Compound, Space group, Case, Method, Remark, Result
γ''-NbNi3, I4/mmm, +0.5% uniaxial strain along [110], r2SCAN, -, mean transverse normal strain -0.152 %
wurtzite gallium phosphide, P63mc, -, r²SCAN50, doubtful: it includes the strain energy of another functional's geometry, energy relative to zinc blende 21.16 meV/atom
tetragonal magnesium gallium germanide (MgGa2Ge), P4/mmm, -, HSE06, -, ΔEf 0.01 eV/atom
rhombohedral thallium indium chloride (TlInCl3), R3, "biaxial ε∥ = -0.75%, (0001) plane", PBEsol, -, strain perpendicular to the (0001) plane 1.456 %
HfTaTi2N4, Pmmm, -, r²SCAN+D3(BJ)-ATM, doubtful: it includes the strain energy of another functional's geometry, ΔEf -1.75 eV/atom
trigonal ordered Ga0.625Sc0.375N, P3m1, -, PET-OMAD-S (machine-learned potential), -, arithmetic mean of the Voigt and Reuss shear moduli 66.13 GPa; E_Hill 174.4 GPa; C11 264.4 GPa; C12 112.0 GPa; C13 105.2 GPa; C33 266.3 GPa
monoclinic HfTiGeSi3, C2, -, HSE06, -, DOS within ~0.4 eV of EF 0.271 states/eV per atom
tetragonal intermetallic Rh2CuAl, P4/mmm, -, LDA, doubtful: it includes the strain energy of another functional's geometry, ΔEf -0.50 eV/atom